DFT results

3C-SiC (space group F-43m), +4.5% biaxial strain in the (001) plane, other dimensions held; PBE+D3; computed band gap 1.02 eV; vs measured: unstrained SiC (3C, F-43m): band gap 2.2 eV (298 K)
hexagonal perovskite RbNiCl3, under uniaxial strain of +2% in the [0001] direction; PBE0; computed band gap 4.77 eV